According to HSE06, Fe4 Ni1 Pd3 (I4/mmm) has a net spin moment of 1.81 μB/atom.